First-principles data

[1-100]-tilt symmetric grain boundary on (11-21) in hcp-Ru
functional: DFT-r2SCAN
smallest distance between two Ru atoms: 2.52 angstrom